PBEsol run on Co2TlAs2 [I4/mmm] finished: net magnetization = 0.00 μB per atom